DFT results

r2SCAN+rVV10 predicts that a single Au adatom on Al(110) has a d<sub>min</sub>(adatom–Al) at the saddle point of the lowest-energy hopping path of 2.47 angstrom, a z<sub>TS</sub> − z<sub>top</sub>(clean) for the lowest-barrier hop of 0.94 angstrom, a Bader charge at the transition state of the lowest-barrier hop of -1.84 e and an unsigned Hirshfeld spin moment of the adatom in the transition state for the easiest hop of 0.00 μB.